Calculated properties

| formula | case | method | remark | log10 of the rate constant of the reaction from the adsorbed state in s⁻¹ (250 °C) |
|---|---|---|---|---|
| amorphous Si2N2O with 1.7 NH2, 3.4 OH and 3.4 NH per nm² | reaction O-H* + Si3H8 → O-SiH2(SiH3)* + SiH4, 1.18 nm² cell, gas at 10 Pa | transition-state theory on rev-vdW-DF2//r2SCAN+rVV10 | this method missed its lab check on sticking probabilities; its edge-sharing tetrahedra may be unusually reactive; one patch of a glass that a learned potential made; the slab has a lower form; with estimated vibrations | -2.7 |
| OH-terminated amorphous SiO2 (4.1 OH nm⁻²) | reaction O-H* + Ru(dmbd)(CO)3 → O-Ru(CO)3(dmbd·H)* (Ru(dmbd)(CO)3 = tricarbonyl(2,3-dimethylbutadiene)ruthenium) at a full inhibitor layer of butylphosphonic acid (bound by BuPO3H2 + OH* → PC4H10O3* + H2O; 3.4 per nm²), supercell area 1.45 nm², p_gas = 10 Pa | transition-state theory on rev-vdW-DF2//r2SCAN+rVV10 | not checked against measurements; from a constrained structure, not a true saddle; one patch of a glass that a learned potential made; the slab has a lower form; with estimated vibrations | -38.6 |